First-principles data

| Formula | Symmetry | System | Functional | Result |
|---|---|---|---|---|
| IrPt | I4_1/amd, No. 141 | - | HSE | near-Fermi-level density of states (DOS, window half-width ≈ 0.2 eV) 0.758 states/eV per atom; mean Fermi velocity ⟨vF⟩ 6.083 10⁵ m/s |
| Bi3Sc4Se | Cmmm, No. 65 | external pressure of 3 GPa | r²SCAN | near-Fermi-level density of states (DOS, window half-width ≈ 0.2 eV) 0.346 states/eV per atom |
| Cu2PtSc2 | I4/mmm, No. 139 | - | LDA | near-Fermi-level density of states (DOS, window half-width ≈ 0.2 eV) 0.401 states/eV per atom |
| CuNb6P2 | P-62m, No. 189 | at the lattice parameters of Zr6CuP2 | GGA-PBEsol | near-Fermi-level density of states (DOS, window half-width ≈ 0.2 eV) 0.966 states/eV per atom |